Simulation summary

## barium lead bromide Ba4PbBr10 [I4/m]
DFT-LDA results
remark: doubtful: it includes the strain energy of another functional's geometry
formation energy: -2.25 eV per atom

## vanadium carbide V3C [Cmcm]
r2SCAN+rVV10 results
remark: doubtful: it includes the strain energy of another functional's geometry
formation energy: -0.43 eV per atom